- ScInAlN3 [I4mm]: DFT (PBEsol) directionally averaged hole effective mass (harmonic mean) 0.591 m_e
- MgInAlO4 [Imma], uniaxial [001] strain of +2%: DFT (PBEsol) directionally averaged hole effective mass (harmonic mean) 1.488 m_e, energy difference ΔE with respect to the unstrained lattice 2.071 meV per atom, applied uniaxial stress (σ > 0 for tension) 3.132 GPa